First-principles data

crystal	symmetry	case	theory	remark	result
hydroxyl-covered (0001) face of alpha-Al2O3 with 15.3 bridged OH groups/nm²	-	band of the bend of OH bonded to two Al (the 3rd highest in wavenumber of 3 such; 4 modes per cell) at the reacting site after the step O-H* + (O)2HfCl2* → (O)3HfCl* + HCl (earlier: HfCl4 binds at O-H and loses Cl as HCl, then the grafted group loses Cl as HCl to another O-H), 1.4 nm² cell	r2SCAN+rVV10	the product may have lower forms; less sure, as it couples to atoms that were held	fraction of the band's vibrational character from the assigned motion 62 %
amorphous In-Zn oxide (In:Zn = 1:5)	-	In atom (bonded to 6 O; 3.05 Å from the defect) at an O vacancy (charge +2; the missing O was bonded to 4 Zn; nearest metals Zn at 1.7 Å, Zn at 2.4 Å, Zn at 2.7 Å, Zn at 2.9 Å and In at 3.1 Å)	DFT-r2SCAN	such values missed their lab check, which had only other elements; a learned potential made the glass; includes a lasting rearrangement of the glass	nuclear quadrupole interaction constant C_Q(¹¹⁵In) 119 MHz; EFG tensor asymmetry 0.71
zinc-blende InP	F-43m	Pt migration by the interstitial mechanism, path: the lowest for long-range travel, charge 0	DFT-HSE06	-	migration energy ΔEm 0.90 eV
(111) surface of iridium with 25% of its fcc hollows occupied by oxygen in a 2×2 superstructure	-	C atom (bonded to H and 2 C, and to Ir of the surface; one of 3 alike) of intact adsorbed CpH, coverage 0.98 per nm²	r2SCAN on r2SCAN+rVV10 geometries	a bond of the surface opens	Bader atomic charge q(C) in the electronic ground state -0.12 e; final-state Bader charge of C, including the core-hole charge -1.13 e; adsorbate Bader electron gain in the core-hole state (overstates charge transfer) 0.82; spread of initial-state C 1s binding-energy shifts over like sites (maximum minus minimum) 0.50 eV
reaction of cyclopentadienylzirconium trichloride (ZrCpCl3*) with AlI3* to ZrCpCl2* + AlClI3* on Al-terminated D0_23 ZrAl3(110)	-	-	rev-vdW-DF2	this method puts whole depositions too far uphill	reaction energy with each species adsorbed separately 0.61 eV
zircon-type hafnium orthosilicate	-	Y_Hf-H_i pair, charge -1, spin 1/2, about C1 symmetry	DFT-HSE06	this charge is never the stable one	spin population summed over all H atoms 0.60 electrons; spin population summed over all Hf atoms 0.02 electrons; spin population summed over all O atoms 0.38 electrons; spin population summed over all Si atoms 0.00 electrons; spin population summed over all Y atoms 0.00 electrons
Ga diffusion along the Σ5(210)[001] STGB in fcc Cu	-	-	DFT-PBEsol	the same calculation in r2SCAN missed its lab check; may depend on the cell's width	Ga interstitial/interstitialcy migration energy, [1-20] direction 0.98 eV
o-Hf0.5Zr0.5O2(100) on a-SiO2	-	Si atom (bonded to 3 O at 1.60 to 1.75 Å and 1 Hf at 2.96 Å; 1.3 Å from the defect's centre; 0.2 Å into the amorphous SiO2 from the interface) at an O vacancy (charge 0; 0.4 Å into the orthorhombic Hf0.5Zr0.5O2 from the interface) in a stack	r2SCAN ΔSCF on HSE06 geometries	atoms' shifts narrowly missed their lab check; one small model of the interface; the alloy is an ordered stand-in; the frozen core made Si's shifts 12% too large in test molecules	EB(Si 2p, with defect) − EB(Si 2p, same atom without defect) -1.25 eV
solid Co(hfac)2(H2O)2	-	molecular crystal, space group C2/c, 2 formula units per primitive cell	PBE0-D4//rev-vdW-DF2	the same calculation in rev-vdW-DF2 missed its lab check on differences between like compounds; melting and decomposition are ignored; this method overstates metal-organics' vapor pressures, on average over tenfold; the crystal has an imaginary mode; a very soft mode may overstate the entropy and pressure	vapour pressure at 25 °C expressed as log₁₀(p/Pa) -6.1; vapour pressure at 125 °C expressed as log₁₀(p/Pa) 0.7; vapour pressure at 175 °C expressed as log₁₀(p/Pa) 2.9; vapour pressure at 225 °C expressed as log₁₀(p/Pa) 4.7; T_subl at p_sat = 1 Torr 429 K
N-on-O substitutional defect near the amorphous Al2O3/amorphous In3GaZn2O8 heterointerface	-	6.9 Å into the amorphous In3GaZn2O8 from interface 1, at a site bonded to 1 Ga + 1 In + 2 Zn	DFT-HSE06	one site in one model	integrated spin density in charge state 0 1 Bohr magnetons; N–Ga bond length, the shortest bond of the N atom, in charge state 0 1.962 Å; partial charge of the nitrogen atom from intrinsic atomic orbitals, charge state 0 -0.94 e; highest Hirshfeld atomic spin density, on N, q = 0 0.66 Bohr magnetons
the reaction 65/3 CuAl2(s) + Cu(hfac)(cod)(g) → 2/3 Al2O3(s) + 13/3 Al4C3(s) + 2 AlF3(s) + 68/3 CuAl(s) + 13/2 H2(g)	-	cod: 1,5-cyclooctadiene, hfac: hexafluoroacetylacetonate	r2SCAN+rVV10//rev-vdW-DF2	this method missed its lab check, putting depositions too far uphill	reaction energy (electronic) -32.72 eV; ΔrG at 200 °C, pi = 1 bar for every gas -35.60 eV; ΔrG at 300 °C, pi = 1 bar for every gas -35.84 eV; ΔrG at 400 °C, pi = 1 bar for every gas -36.08 eV
(0001) surface of β-Si3N4 covered with NH2 (6.0 nm⁻²) and NH (6.0 nm⁻²)	-	reaction N-H* + SiMe2(OMe)2 → N-SiMe2(OMe)* + MeOH (first ligand exchange), 1.50 nm² cell	r2SCAN+rVV10	this method missed its lab check on barriers; a higher saddle may lie on the way	energy barrier relative to the adsorbed reactants 1.18 eV; ΔETS (vs. separated reactants) 0.59 eV; reverse activation barrier Ea,r with respect to the adsorbed products 0.94 eV; overall barrier height including desorption, max(Ej − Ei) over all states i and later states j 1.18 eV
wurtzite AlN	P63mc	Ti on Al's site next to Zr on Al's site, charge 0, spin 1, about Cs symmetry, nucleus: Ti with 4 N at 1.99 to 2.10 Å, part of the defect and with the most spin	DD-PBE0 on HSE06 geometries	transition-metal guests' couplings missed their lab check; the ground state is unsure; much of the isotropic part may be the PAW potential's error; the orbital term is left out, and may be large	⁴⁷Ti Fermi contact term a_iso 16.6 MHz
tetragonal TiAl (titanium aluminide)	No. 123	bromine diffusing interstitially, in the fastest direction, along [001], under 1 bar of Br2, as if the solution stayed dilute and no compound formed	r2SCAN + harmonic transition-state theory	not checked against measurements; run without spin, though r2SCAN would give the crystal moments	log₁₀[Φ/(atoms m⁻¹ s⁻¹)] at 100 °C -59.0; log₁₀[Φ/(atoms m⁻¹ s⁻¹)] at 400 °C -24.8; log₁₀[Φ/(atoms m⁻¹ s⁻¹)] at 800 °C -8.8
scission of surface-bound CH3NC(CH3)NCH into surface-bound CH3CNCH and CH3N on the Co/Si termination of CoSi2(110)	-	-	harmonic transition-state theory on optB88-vdW//rev-vdW-DF2	the same calculation in rev-vdW-DF2 missed its lab check on barriers	log10 kf(200 °C) in s⁻¹ 3.5; log10 kf(300 °C) in s⁻¹ 5.1; log10 kf(400 °C) in s⁻¹ 6.3; log10 kb (s⁻¹ per site, unit coverages) at 300 °C 2.0
amorphous gallium-zinc oxide (1:5 Ga:Zn)	-	Zn atom (bonded to 4 O; 3.18 Å from the defect) at an O vacancy with one H 2.8 Å away (charge -1; as H on metal; the missing O was bonded to 1 Ga and 2 Zn; the metals nearest to the vacant site are Zn at 1.5 Å, Ga at 1.6 Å, Zn at 1.9 Å, Zn at 3.2 Å and Zn at 3.5 Å)	LAK on r2SCAN geometries	such values missed their lab check; a learned potential made the glass; metals trap two of the electrons, and in HSE06 such forms are almost never as stable as charge +1	C_Q(⁶⁷Zn) -19.4 MHz
amorphous In-Ga-Zn oxide (In:Ga:Zn = 1:3:2)	-	Zn atom (with a share of the trapped electrons; neighbours O at 1.97, 1.98 and 2.19 Å; nearest metal In at 2.62 Å; 2.77 Å from the defect) at interstitial H (charge -1; as a hydroxyl; nearest metals Zn at 2.4 Å, Ga at 2.4 Å, In at 2.7 Å, Zn at 2.8 Å and Zn at 2.8 Å)	HSE06 on r2SCAN geometries	such values missed their lab check; a learned potential made the glass; metals trap two of the electrons, and in HSE06 such forms are almost never as stable as charge +1	C_Q(⁶⁷Zn) 26.0 MHz; EFG tensor asymmetry 0.28
the reaction Ru(Me-amd)2(CO)2* → Ru(CH3NC(CH3)NCH2)(Me-amd)(CO)2* + H* on Ru(10-15) precovered with 10.6 B per nm²	-	1.69 nm² cell, Me-amd: N,N'-dimethylacetamidinate	harmonic transition-state theory on r2SCAN+rVV10//rev-vdW-DF2	the same calculation in rev-vdW-DF2 missed its lab check on clean surfaces' barriers; the barrier may be far too high, as the path may not begin at the reactant's lowest pose; the surface itself rearranges; the search may have missed a lower arrangement of the layer; may be too fast, as any rise to the separated fragments isn't counted	reactive sticking coefficient at 300 °C (log10) 0.0
oxidative addition PtCl2(CO)(g) + H2S(g) → PtH(SH)Cl2(CO)(g)	-	-	transition-state theory with Eckart tunneling on ωB97M-V//ωB97X-D3(BJ)	this method missed its lab check on rates; overstated, as the saddle lies below the reactants; may be far slower at low pressure; the pair may be trapped as a complex	log10 rate constant (cm3 molecule-1 s-1, 100 °C, high-P limit) -11.5; log10 rate constant (cm3 molecule-1 s-1, 200 °C, high-P limit) -11.9; log10 rate constant (cm3 molecule-1 s-1, 300 °C, high-P limit) -12.1; log10 rate constant (cm3 molecule-1 s-1, 400 °C, high-P limit) -12.3
SiCl2I2 adsorbed on Ni/Si-terminated NiSi(010) (axes b < a < c)	-	-	detailed balance with unit sticking on rev-vdW-DF2	this method missed its lab check on binding energies	log10 of the rate constant for desorption in s⁻¹ at 200 °C 8.2; log10 of the rate constant for desorption in s⁻¹ at 300 °C 9.6; log10 of the rate constant for desorption in s⁻¹ at 400 °C 10.6
the reaction H2O* + O* → 2 OH* on Al-terminated NiAl(100)	-	-	r2SCAN+rVV10//rev-vdW-DF2	not checked against measurements	reaction energy with each species adsorbed separately -1.22 eV
(0001)-oriented SiC (4H polytype) with one hydrogen atom bonded to each uppermost silicon atom	-	band of the Si-H stretch of SiH bonded to three C (4 modes per cell) at the reacting site after the step Si-H* + Hf(NMe2)4 → Si-Hf(NMe2)3* + HNMe2, 1.0 nm² cell	r2SCAN+rVV10	the product may have lower forms	average bond length for the stretching mode 1.496 Å; Cartesian spring constant between the bonded atoms along the internuclear axis 14.9 eV/Å²
clean TiC(100) surface	-	ordered monolayer of the carboxylic acid C5H10O2 (R-COOH → RCOO* + ½ H2, R = butyl), 3.57 molecules per nm², 1 per cell	r2SCAN+rVV10 on rev-vdW-DF2 geometries	not checked against measurements	monolayer formation energy per molecule from the uncoated substrate and the vapor (negative values favorable) -1.36 eV; work function Φ of the uncoated substrate 4.57 eV
In-Ga-Zn oxide (amorphous, 1:4:1 metal atomic ratio)	-	Ga atom (bonded to 5 O; 2.72 Å from the defect) at interstitial H (charge +1; as a hydroxyl; nearest metals Ga at 2.2 Å, Zn at 2.4 Å, Ga at 2.7 Å, In at 2.8 Å and In at 2.9 Å)	DFT-r2SCAN	not checked against measurements; a learned potential made the glass; without the cell's charged background, about 0.2 eV higher per unit of positive charge; with the core hole its sign may differ	initial-state contribution to the Ga 1s binding energy shift from the average over Ga atoms in the defect-free film 0.28 eV; initial-state gallium 1s core-electron binding energy minus that of the same atom without the defect 0.32 eV